Computed values

ordered In$_{0.5}$Al$_{0.5}$P [R3m, rhombohedral], +2% biaxial strain in the (0001) plane, other dimensions held; vdW-DF-cx; m$_{e}$*: 0.11 m₀
Mg$_{2}$Cd$_{2}$Te$_{3}$Se [C2, monoclinic]; PW91; m$_{e}$*: 0.13 m₀